{"formula": "TaRu2Pt", "sg": "P4/mmm", "case": "neutral C interstitial, 32-atom cell, from the pure elements", "xc": "HSE06", "remark": "doubtful: it includes the strain energy of another functional's geometry", "formation energy [eV]": -0.40}
{"formula": "TaNb4Mo5", "sg": "P4/mmm, #123", "case": "neutral niobium on the tantalum site (Nb_Ta), 40-atom cell, μi = μi(pure element)", "xc": "r2SCAN", "formation energy [eV]": 0.14}